Relaxed structures from a DFT study of interstitial H in amorphous In-Ga-Zn oxide (In:Ga:Zn = 2:1:3)

They can include metastable forms and reference structures, such as a clean host or a free molecule. Learned potentials proposed many of the starting structures, and made any amorphous part.

A periodic cell (Ga12HIn24O90Zn36, charge +1), relaxed in r2SCAN:
163
Lattice="12.6884 0 0 0 12.6884 0 0 0 12.6884" pbc="T T T"
O 4.363 5.589 0.039
Ga 6.162 6.085 0.1
Zn 8.902 10.193 0.244
O 1.481 1.833 0.317
In 6.074 2.34 0.541
Ga 1.228 3.634 0.602
O 12.309 12.247 0.562
O 7.002 0.299 0.651
O 4.187 11.95 0.7
O 12.096 3.858 0.815
O 2.206 9.457 0.754
O 12.101 9.633 0.796
O 5.636 7.905 0.913
Zn 11.047 5.487 1.016
Zn 8.285 4.222 1.072
O 8.842 8.346 1.051
O 9.601 11.613 1.33
In 0.626 7.992 1.384
In 8.861 0.976 1.526
Zn 3.892 8.436 1.466
Ga 3.474 5.516 1.644
In 6.016 11.298 1.618
O 4.395 2.462 1.677
O 7.181 5.907 1.701
O 10.905 1.504 1.776
Ga 11.331 11.097 1.789
Zn 3.824 0.726 2.04
In 0.48 0.869 1.982
O 2.245 4.228 2.018
O 2.582 7.096 2.044
Zn 2.912 10.921 1.962
O 7.442 2.631 2.109
O 11.688 6.869 2.139
Zn 7.159 8.377 2.088
O 9.76 4.481 2.231
Zn 10.235 8.213 2.367
O 4.41 9.878 2.682
O 7.319 10.203 2.796
O 2.257 12.576 2.801
In 11.132 3.153 3.011
O 4.629 5.236 3.112
O 10.654 9.935 3.204
O 5.372 12.664 3.233
Ga 6.332 5.884 3.332
O 12.274 11.99 3.287
O 0.365 2.443 3.418
Zn 4.232 3.31 3.408
Zn 6.657 1.476 3.467
O 8.329 0.448 3.606
O 0.602 8.343 3.622
Zn 1.41 4.07 3.761
Zn 9.247 5.343 3.834
In 8.906 11.077 3.826
O 6.537 7.672 3.956
O 9.743 7.239 4.059
Zn 2.243 7.266 4.058
Zn 5.021 8.921 4.281
In 11.887 6.799 4.408
In 12.589 10.152 4.384
O 11.071 4.787 4.491
O 7.495 5.226 4.619
O 1.118 5.762 4.566
O 5.609 2.575 4.665
Zn 11.651 0.531 4.765
O 2.721 2.979 4.824
Zn 2.154 12.448 4.811
O 10.591 2.216 4.979
O 1.819 10.583 5.11
O 3.685 7.712 5.237
In 5.299 11.981 5.188
In 8.212 7.812 5.321
Zn 8.957 1.079 5.42
O 10.122 12.141 5.372
Zn 6.868 3.758 5.644
O 8.413 9.855 5.59
O 0.624 0.663 5.849
O 4.966 10.077 5.847
O 3.661 0.331 5.969
Ga 1.353 2.361 6.021
Ga 11.138 3.704 5.979
O 11.474 9.394 5.96
In 4.246 2.486 6.286
O 6.958 12.273 6.392
O 7.979 2.394 6.543
O 11.958 6.678 6.543
In 2.968 9.619 6.545
O 0.177 3.629 6.614
Zn 0.899 5.648 6.569
Zn 10.115 10.597 6.553
O 5.239 4.367 6.748
In 4.233 6.508 6.87
O 8.621 7.14 7.195
Zn 7.423 10.531 7.157
O 1.399 8.27 7.293
O 2.566 5.433 7.414
Zn 6.796 1.145 7.542
O 2.503 2.295 7.493
O 10.31 4.388 7.452
Ga 12.42 9.017 7.488
Zn 12.555 0.012 7.64
Zn 8.762 3.443 8.017
In 10.522 6.513 8.039
O 0.133 10.786 7.969
O 11.114 1.235 8.13
O 5.04 1.606 8.106
O 3.847 8.298 8.105
O 9.29 11.109 8.204
In 3.212 0.376 8.298
O 3.193 10.959 8.314
O 5.732 6.374 8.384
Zn 2.387 3.956 8.644
Ga 5.627 4.562 8.58
O 6.854 9.4 8.64
H 7.803 12.27 8.783
In 7.42 7.387 8.932
Ga 2.225 7.824 8.916
O 11.395 8.319 8.872
O 1.196 0.185 9.115
Zn 9.796 0.282 9.082
O 7.778 0.495 9.127
O 7.164 3.762 9.077
In 11.757 2.956 9.204
In 4.886 9.951 9.178
Ga 1.108 11.009 9.586
O 4.212 4.077 9.7
O 1.039 3.194 9.759
O 9.715 3.256 9.827
O 11.878 5.246 9.794
O 9.183 6.576 9.777
Zn 9.563 10.301 9.846
Zn 4.878 2.208 10.011
O 2.122 6.358 9.987
O 1.408 9.086 10.056
O 5.407 11.695 10.279
O 3.375 1.103 10.444
Zn 10.143 5.014 10.602
O 12.19 10.883 10.743
In 1.336 1.44 10.892
In 7.931 3.099 10.929
Ga 0.585 5.787 10.9
In 11.95 8.791 10.876
O 4.395 8.888 10.904
O 9.367 12.08 10.903
O 11.854 1.546 11.072
Zn 3.415 5.261 11.076
O 6.315 1.747 11.205
O 6.91 7.159 11.342
O 9.823 9.171 11.309
O 2.131 11.358 11.253
In 7.149 12.348 11.255
Zn 2.74 9.439 11.533
Zn 3.93 12.188 11.474
Zn 11.197 12.426 11.558
In 8.934 7.346 11.864
Zn 5.997 8.9 11.907
O 1.708 4.801 11.99
O 12.643 7.182 12.011
O 6.817 4.266 12.333
O 9.658 5.49 12.37
O 7.031 10.443 12.405
Zn 0.72 10.853 12.518
O 9.083 2.425 12.556
Zn 11.034 2.429 12.613

A periodic cell (Ga12HIn24O90Zn36, charge +1), relaxed in HSE06:
163
Lattice="12.6884 0 0 0 12.6884 0 0 0 12.6884" pbc="T T T"
O 4.375 5.585 0.038
Ga 6.17 6.08 0.092
O 1.496 1.832 0.337
Zn 8.89 10.18 0.28
In 6.091 2.337 0.532
Ga 1.238 3.63 0.61
O 12.342 12.251 0.597
O 7.006 0.293 0.651
O 2.201 9.444 0.75
O 4.208 11.926 0.708
O 12.113 3.861 0.833
O 5.638 7.895 0.896
O 12.102 9.64 0.879
Zn 11.036 5.486 0.996
O 8.855 8.328 1.035
Zn 8.283 4.213 1.073
O 9.65 11.648 1.244
In 0.626 7.996 1.389
In 8.861 0.974 1.52
Zn 3.893 8.422 1.454
Ga 3.478 5.515 1.635
In 6.032 11.294 1.618
O 4.439 2.427 1.691
O 7.181 5.903 1.688
O 10.892 1.503 1.8
Ga 11.335 11.123 1.819
Zn 3.848 0.697 2.049
In 0.504 0.863 2.001
O 2.274 4.211 2.017
O 2.579 7.087 2.037
Zn 2.937 10.903 1.964
O 7.45 2.612 2.095
O 11.693 6.872 2.121
Zn 7.164 8.372 2.063
O 9.766 4.476 2.215
Zn 10.259 8.244 2.352
O 4.425 9.848 2.673
O 7.378 10.213 2.737
O 2.267 12.559 2.804
In 11.136 3.156 3.009
O 4.64 5.239 3.094
O 10.619 9.973 3.219
O 5.386 12.625 3.249
Ga 6.34 5.88 3.317
O 12.283 11.989 3.316
Zn 6.639 1.464 3.448
O 0.36 2.438 3.402
Zn 4.237 3.317 3.401
O 8.331 0.448 3.596
O 0.591 8.342 3.622
Zn 1.419 4.059 3.753
Zn 9.252 5.351 3.819
O 6.548 7.672 3.932
In 8.89 11.099 3.856
O 9.749 7.249 4.042
Zn 2.24 7.256 4.055
Zn 5.002 8.886 4.282
In 11.897 6.78 4.37
In 12.584 10.143 4.385
O 11.083 4.79 4.455
O 7.493 5.201 4.586
O 1.118 5.755 4.554
O 5.595 2.561 4.664
Zn 11.646 0.55 4.772
O 2.708 2.977 4.836
Zn 2.131 12.436 4.822
O 10.596 2.248 4.981
O 1.794 10.574 5.143
O 3.684 7.675 5.249
In 5.271 11.971 5.206
In 8.217 7.861 5.263
Zn 8.965 1.125 5.395
O 10.108 12.177 5.384
Zn 6.845 3.758 5.635
O 8.404 9.883 5.58
O 4.936 10.065 5.814
O 0.613 0.679 5.865
O 3.648 0.335 5.959
Ga 1.34 2.374 6.033
Ga 11.123 3.748 5.978
O 11.48 9.445 5.979
In 4.233 2.47 6.278
O 6.906 12.252 6.414
O 7.964 2.394 6.539
O 11.948 6.7 6.493
O 0.162 3.651 6.589
Zn 0.883 5.641 6.556
In 2.975 9.619 6.553
Zn 10.11 10.634 6.558
O 5.213 4.346 6.752
In 4.199 6.497 6.896
O 8.571 7.231 7.147
Zn 7.428 10.531 7.172
O 10.181 4.513 7.328
O 1.402 8.295 7.302
Zn 6.791 1.14 7.539
O 2.497 2.283 7.49
O 2.534 5.443 7.452
Ga 12.432 9.044 7.489
Zn 12.58 0.037 7.663
In 10.449 6.579 7.917
Zn 8.763 3.458 8.006
O 0.095 10.802 8.023
O 5.027 1.603 8.097
O 3.84 8.292 8.115
O 11.143 1.249 8.199
O 9.268 11.107 8.214
In 3.216 0.375 8.307
O 3.266 10.977 8.269
O 5.732 6.351 8.359
Ga 5.625 4.542 8.573
O 6.833 9.392 8.643
Zn 2.387 3.928 8.655
O 11.415 8.281 8.84
H 7.801 12.279 8.787
In 7.393 7.392 8.899
Ga 2.218 7.83 8.92
O 1.218 0.167 9.145
Zn 9.783 0.283 9.075
O 7.777 0.501 9.123
O 7.163 3.761 9.085
In 4.888 9.962 9.181
In 11.785 2.887 9.374
Ga 1.05 11.017 9.639
O 4.219 4.067 9.704
O 9.171 6.613 9.708
O 1.086 3.118 9.799
O 9.72 3.28 9.802
O 11.932 5.148 9.854
Zn 9.538 10.325 9.875
Zn 4.891 2.192 10.011
O 2.125 6.389 10.021
O 1.394 9.101 10.048
O 5.435 11.684 10.296
O 3.399 1.073 10.451
Zn 10.144 5.073 10.522
In 11.934 8.762 10.829
O 12.167 10.853 10.798
In 1.379 1.391 10.939
In 7.949 3.106 10.925
Ga 0.599 5.791 10.929
O 4.392 8.927 10.906
O 9.357 12.092 10.898
O 11.878 1.516 11.137
Zn 3.419 5.258 11.075
O 6.339 1.752 11.21
O 6.915 7.151 11.334
O 9.835 9.147 11.291
O 2.111 11.362 11.277
In 7.156 12.349 11.267
Zn 2.72 9.434 11.524
Zn 3.944 12.154 11.476
Zn 11.167 12.402 11.631
In 8.926 7.349 11.841
Zn 5.999 8.895 11.899
O 1.72 4.81 12.014
O 12.652 7.21 12.001
O 6.831 4.257 12.33
O 9.679 5.516 12.316
O 7.037 10.44 12.401
O 9.09 2.415 12.543
Zn 0.703 10.821 12.552
Zn 11.04 2.431 12.658
